Computed values

formula	space group	method	elastic stiffness constant C33 [GPa]	elastic stiffness constant C44 [GPa]	elastic stiffness constant C66 [GPa]	measured
InVO4	Cmcm	BEEF-vdW	130	43.7	34.5	-
bismuthinite (Bi2S3)	Pnma, no. 62	rev-vdW-DF2	67.3	32.2	8.7	-
hcp Dy	-	rev-vdW-DF2	88.6	24.2	25.7	C33 = 78.6 GPa (hexagonal, single crystal, 298 K), C44 = 24 GPa (α, hcp, 300 K), C66 = 26.4 GPa (hexagonal, single crystal, 4.2 K)
cubic Ti4Ni2O	Fd-3m, no. 227	r²SCAN	300	101	101	-
Nb4AlC3 MAX phase	-	BEEF-vdW	345	161	150	-
cubic BaB6	Pm-3m, no. 221	r²SCAN+D4	404	117	117	-
rhombohedral K2Mg(CO3)2	R-3m, no. 166	rev-vdW-DF2	62.7	9.5	59.0	-
cubic HgTe	F-43m, no. 216	GGA-PBEsol	52.6	21.1	21.1	C44 = 21.16 GPa (single crystal, 290 K, ultrasonic)